| Compound | Symmetry | Case | Method | Remark | Result |
|---|---|---|---|---|---|
| ordered Ga$_{0.875}$Al$_{0.125}$Sb | F$\bar{4}$3m | free holes | HSE06 + SOC | - | thermopower at 600 K for a doping level of 1e+18 cm⁻³ 488 μV/K; thermopower at 600 K for a doping level of 1e+19 cm⁻³ 294 μV/K; thermopower at 600 K for a doping level of 1e+20 cm⁻³ 128 μV/K |
| MgZnSnF6 | P312 | electrons | HSE06 + SOC | - | peak relaxation-time-normalized power factor at room temperature with S at least 100 μV K⁻¹ in absolute value 3.2 ×10¹⁰ W/(m K² s); peak relaxation-time-normalized power factor at 600 K with S at least 100 μV K⁻¹ in absolute value 20 ×10¹⁰ W/(m K² s) |
| Zn$_{2}$SnGeAs$_{4}$ | I$\bar{4}$ | - | r2SCAN | - | low-frequency dielectric constant 15.7 |
| CsLuCdTe3 | Cmcm | - | r2SCAN and r2SCAN+rVV10 | - | highest infrared-active longitudinal optical mode frequency 178 cm⁻¹ |
| MnHfSb$_{2}$O$_{8}$ | Cmmm | temp. 300 K | r2SCAN+U | - | median mean free path of heat-carrying phonons 68 nm; thermal-conductivity-weighted median phonon group velocity 3.3 km s⁻¹; median relaxation time τ of the heat carriers 20 ps |
| RbZnPO$_{4}$ | P2$_{1}$ | - | r2SCAN | - | electronic dielectric constant 2.53; phonon contribution to the static permittivity 4.71; refractive index 1.59; birefringence 0.019; R (below E$_{g}$) 0.052; electronic polarizability volume 8.63 Å³ per formula unit |
| CsBO$_{2}$ | R$\bar{3}$c | - | r2SCAN | without LO-TO splitting | highest optical phonon frequency at Γ 1526 cm⁻¹ |
| skutterudite IrP$_{3}$ | Im$\bar{3}$ | - | r2SCAN | - | dω/dP of the highest-frequency phonon 3.6 cm-1/GPa; Grüneisen parameter of the highest-frequency mode 1.33; lowest mode Grüneisen parameter γ$_{i}$, excluding modes below 50 cm-1 -0.08; incompressibility 183 GPa |
| AsP3 | Cm | electrons | HSE06 + SOC | - | peak relaxation-time-normalized power factor at room temperature with S at least 100 μV K⁻¹ in absolute value 19 ×10¹⁰ W/(m K² s) |
| CuSbTe2 | Pnma | - | r2SCAN+rVV10 | - | vibrational Helmholtz energy A$_{vib}$ at 50 K 19 meV per atom; vibrational Helmholtz energy A$_{vib}$ at 100 K 11 meV per atom; vibrational Helmholtz energy A$_{vib}$ at 200 K -19 meV per atom; vibrational Helmholtz energy A$_{vib}$ at 298 K -60 meV per atom; vibrational Helmholtz energy A$_{vib}$ at 600 K -230 meV per atom; vibrational Helmholtz energy A$_{vib}$ at 1000 K -516 meV per atom |
| Nb$_{4}$N$_{5}$ | I4/m | temp. 600 K | r2SCAN | - | frequency at which the normalised accumulated lattice thermal conductivity for 100 nm crystallites reaches 50% 122 cm⁻¹; frequency at which the normalised accumulated lattice thermal conductivity for 100 nm crystallites reaches 90% 245 cm⁻¹ |
| LaOI | P4/nmm | temp. 600 K | r2SCAN+rVV10 | - | force from third-order IFCs as % of that from second-order IFCs at classical thermal displacements 21; percent of heat-carrying phonon scattering due to four-phonon processes 16; percent of lattice heat conduction due to interband phonon tunneling 4 |
| K4CoO4 | P42/nmc | at 300 K | r2SCAN+U | - | κ$_{ph}$ ∥ a 1.5 W/mK; κ$_{lat}$ (b axis) 1.5 W/mK; lattice thermal conductivity κ$_{l}$ in the c direction 1.5 W/mK |
| GaSe2 | P1 | - | r2SCAN+rVV10 | - | formation enthalpy -0.50 eV atom⁻¹ |
| SrZn(SO$_{4}$)$_{2}$ | R$\bar{3}$ | temp. 300 K | r2SCAN | - | wavenumber below which vibrational modes carry 50% of the heat current 63 cm⁻¹; wavenumber below which vibrational modes carry 90% of the heat current 178 cm⁻¹ |
| NiMn$_{2}$Ti$_{3}$(PO$_{4}$)$_{6}$ | R3 | temp. 300 K | r2SCAN+U | - | median mean free path of heat-carrying phonons 36 nm; thermal-conductivity-weighted median phonon group velocity 3.8 km s⁻¹; median relaxation time τ of the heat carriers 7.4 ps |
| Nb3TeCl7 | P-3m1 | electrons | HSE06 + SOC | The electrons are so heavy that they may hop rather than move in bands, which the calculation assumes | maximum power factor divided by relaxation time at room temperature 10 ×10¹⁰ W/(m K² s); maximum power factor divided by relaxation time at 600 K 11 ×10¹⁰ W/(m K² s); maximum power factor divided by relaxation time at 900 K 9.1 ×10¹⁰ W/(m K² s) |
| Mg$_{2}$FeTa$_{2}$O$_{8}$ | C2/c | - | r2SCAN+U | without LO-TO splitting | highest optical phonon frequency at Γ 852 cm⁻¹ |
| Sr$_{4}$SnTe$_{5}$ | I4/mmm | - | HSE06 + SOC | - | n$_{i}$ at 600 K 9.8e+14 cm⁻³; n$_{i}$ at 900 K 5.6e+16 cm⁻³ |
| Nd$_{2}$(C$_{3}$H$_{2}$O$_{6}$)$_{3}$·6H$_{2}$O | R32 | - | r2SCAN+rVV10 | - | constant-volume specific heat (Cv, 298 K) 0.801 J g⁻¹ K⁻¹ |
| Ta3S5 | P1 | - | r2SCAN + SOC | The undoped crystal's own electrons and holes change the coefficient by 10 μV/K or more up to 10²⁰ per cm³ at 300 K, up to 10²⁰ at 600 K and up to 10²⁰ at 900 K, and the second set's often at heavier doping and lower temperature too. Those values hang on the overlap, and on giving electrons and holes the same relaxation time. r2SCAN can close a real gap. HSE06 gives these bands no gap | undoped Seebeck coefficient at room temperature in the density-of-states scattering model 26 μV/K; undoped Seebeck coefficient at 600 K in the density-of-states scattering model 42 μV/K; undoped Seebeck coefficient at 900 K in the density-of-states scattering model 52 μV/K |
| 2H beta-GaSe | - | temp. 600 K | r2SCAN+rVV10 | - | median group velocity v$_{g}$ of the heat carriers in the direction of maximum thermal conductivity 1.8 km s⁻¹; median lifetime of phonons carrying heat along the best-conducting direction 24 ps |
| Sr$_{3}$InRhO$_{6}$ | R$\bar{3}$c | temp. 600 K | r2SCAN | - | wavenumber below which vibrational modes carry 50% of the heat current 69 cm⁻¹; wavenumber below which vibrational modes carry 90% of the heat current 210 cm⁻¹ |
| Ag2Ga2SeS3 | C2 | - | r2SCAN + SOC | - | undoped electrical conductivity over relaxation time at 900 K 0.0015 ×10¹⁸ per Ω m s |
| kuksite (Pb$_{3}$Zn$_{3}$(TeO$_{6}$)(PO$_{4}$)$_{2}$) | - | conduction electrons | HSE06 + SOC | - | thermopower at 600 K for a doping level of 1e+18 cm⁻³ -508 μV/K; thermopower at 600 K for a doping level of 1e+19 cm⁻³ -312 μV/K; thermopower at 600 K for a doping level of 1e+20 cm⁻³ -135 μV/K |
| SrGaGeH | P3m1 | - | HSE06 + SOC | - | intrinsic a-axis thermopower at 600 K -200 μV/K; intrinsic a-axis thermopower at 900 K -178 μV/K; S$_{c}$ (undoped, 600 K) -100 μV/K; S$_{c}$ (undoped, 900 K) -116 μV/K |
| CaAuSn | Imm2 | - | PBEsol + SOC | - | ħω_ph at 50% of cumulative ρ(77 K) 7.2 meV |
| CuAlP2Se6 | R3 | - | r2SCAN and r2SCAN+rVV10 | - | low-frequency dielectric constant 10.4 |
| NiPd$_{3}$S$_{4}$ | P4$_{2}$/m | - | r2SCAN | - | rms vibrational amplitude of nickel in the c direction at 298 K 0.071 Å; √⟨u_⊥c²⟩ of Ni at 298 K 0.079 Å; rms vibrational amplitude of palladium in the c direction at 298 K 0.076 Å; √⟨u_⊥c²⟩ of Pd at 298 K 0.078 Å; rms vibrational amplitude of sulfur in the c direction at 298 K 0.073 Å; √⟨u_⊥c²⟩ of S at 298 K 0.077 Å |
| KAlSi3O8 | P-1 | electrons | r2SCAN + SOC | - | maximum power factor divided by relaxation time at room temperature 3.0 ×10¹⁰ W/(m K² s); maximum power factor divided by relaxation time at 600 K 8.3 ×10¹⁰ W/(m K² s); maximum power factor divided by relaxation time at 900 K 15 ×10¹⁰ W/(m K² s) |
| ordered Cd$_{0.8}$Zn$_{0.2}$Se | R3m | temp. 300 K | r2SCAN+rVV10 | - | force from third-order IFCs as % of that from second-order IFCs at classical thermal displacements 24; percent of heat-carrying phonon scattering due to four-phonon processes 32; percent of lattice heat conduction due to interband phonon tunneling 3 |
| Al2O3 | C2/m | - | r2SCAN | - | root-mean-square displacement of Al along one axis at 298 K 0.056 Å; root-mean-square displacement of O along one axis at 298 K 0.061 Å |